First-principles data

* CoB2O4 in C2/c, spins up-down-up-down: GGA-PBEsol density of states within about 0.4 eV of the Fermi energy 0.530 states/eV per atom, largest local magnetic moment (spin contribution) 2.423 μ_B, energy relative to the state initialized with parallel spins 399.7 meV per Co atom
* Mg3Rh4Ga in P4/mmm: HSE G_Hill 78.25 GPa, Young's modulus E in the Hill approximation 198.7 GPa, C11 244.4 GPa, C12 98.97 GPa, C13 96.28 GPa, C33 224.2 GPa